First-principles data

compound	space group	functional	result
K6Na6BiSb3	Cm	EV93	calculated direct gap E_g,dir 0.568 eV
TiCrMn2Rh12	I4/mmm	PET-OMat-S (machine-learned potential)	bulk modulus B_0 162 GPa